According to ωB97M-V/C-PCM//B3LYP-D4, the cleavage of the Ge–O bond of the germanium silicate cluster model GeF$_3$-OSi(OH)$_3$ by OH⁻ in water (3 further explicit waters, etchant at 1 mol/L, associative path) (remark: this method missed its lab check) has a Gibbs free energy of the fifth intermediate (adduct) relative to the separated reactants at 25 °C of -122.8 kJ mol⁻¹, a G(TS6, Ge-O breaking) − G(separated reactants) at 25 °C of -119.0 kJ mol⁻¹ and a free energy of the product complex with respect to the isolated reactants at 25 °C of -136.6 kJ mol⁻¹.